Compound & Case & Method & Remark & Quadrupole coupling C_Q of ⁷¹Ga [MHz] & Field-gradient asymmetry η \\
\hline
amorphous InGaZnO$_{4}$ cooled from the melt at 270 K/ps & Ga atom (with a share of the trapped electrons; neighbours O at 1.86, 1.87 and 1.95 Å; nearest metal Zn at 2.64 Å; 1.52 Å from the defect) at an O vacancy (charge 0; the missing O was bonded to 1 In, 2 Ga and 1 Zn; nearest metals Ga at 1.5 Å, Zn at 1.7 Å, Ga at 2.4 Å, In at 2.5 Å and In at 3.5 Å) & r²SCAN & such values missed their lab check; a learned potential made the glass & 16.8 & 0.23 \\